Calculated properties

Task: estimate the PBE0@PBE result for a neutral Hg-on-Zn antisite (site 1 of 4) in HgZn4Te5 (Cm) (30-atom cell).
Answer: calculated gap between filled and empty levels 1.711 eV

Task: estimate the GGA-PBE result for a neutral vacancy on the phosphorus sublattice in a sheet of MnPS3 (supercell of 30 atoms) (remark: not the ground state; doubtful: the moment doesn't fit the electron count, so bands are partly filled on this k-mesh).
Answer: calculated gap between filled and empty levels 0.000 eV

Q: What does revTPSS give for ZrTiS4 (P-3m1) (ε_biaxial = +1%, strain plane (0001))?
A: The calculated gap between filled and empty levels is 0.116 eV.

Q: What does GGA-PBEsol give for a neutral native nitrogen interstitial in YScN2 (P3m1) (supercell of 36 atoms)?
A: The calculated gap between filled and empty levels is 0.000 eV.

Task: estimate the HSE06 result for a neutral vacancy on the tellurium sublattice in PdTe2 (Pa-3) (supercell of 24 atoms) (remark: doubtful).
Answer: calculated gap between filled and empty levels 0.000 eV

Task: estimate the GGA-PBE result for a selenium substitutional on phosphorus (site 2 of 3) in Al4P3As (R3m) (1 of 12 replaced).
Answer: calculated gap between filled and empty levels 0.000 eV

Task: estimate the GGA-PBE result for a nitrogen substitutional on oxygen (4-fold site) in Sr2NiMoO6 (I4/m) (with 8.33% nitrogen).
Answer: calculated gap between filled and empty levels 0.000 eV

Task: estimate the GFN1-xTB (tight binding) result for a gallium substitutional on germanium (site 2 of 6) in Ge3Si (P3m1) (1 of 24 replaced).
Answer: calculated gap between filled and empty levels 0.000 eV

Q: What does r²SCAN give for a neutral germanium-on-carbon antisite in Ge2CO2 (I-4m2) (biaxially strained by -0.5% in the (001) plane (ordered-cell indices), supercell of 25 atoms)?
A: The calculated gap between filled and empty levels is 0.702 eV.

Task: estimate the GGA-PBEsol result for a neutral Si vacancy (site 9 of 13) in GeSi13 (R3m) (42-atom cell) (remark: doubtful).
Answer: calculated gap between filled and empty levels 0.000 eV

Q: What does HSE06 give for an arsenic substitutional on selenium (site 1 of 4) in a sheet of Sn2GeS2Se4 (with 25% arsenic)?
A: The calculated gap between filled and empty levels is 0.000 eV.

Task: estimate the rev-vdW-DF2 result for a neutral vacancy on the selenium sublattice (site 1 of 2) in PtPdSe2S2 (P2_1) (supercell of 24 atoms).
Answer: calculated gap between filled and empty levels 0.075 eV

Q: What does GGA-PBE give for a gallium substitutional on silicon (site 2 of 3) in Ge3Si5 (Cmm2) (with 10% gallium)?
A: The calculated gap between filled and empty levels is 0.000 eV.

Q: What does PBE+D3(BJ) give for a germanium substitutional on gallium in CuAu-ordered Ga2PAs (with 12.5% germanium)?
A: The calculated gap between filled and empty levels is 0.000 eV.

Task: estimate the GGA-PBEsol result for a gallium substitutional on germanium (site 9 of 11) in Ge11Si (P3m1) (with 3.03% gallium).
Answer: calculated gap between filled and empty levels 0.000 eV

Q: What does revTPSS give for a lead substitutional on gallium (next to 1 As and 3 Sb) in Ga5PAs2Sb2 (Imm2) (with 10% lead)?
A: The calculated gap between filled and empty levels is 0.000 eV.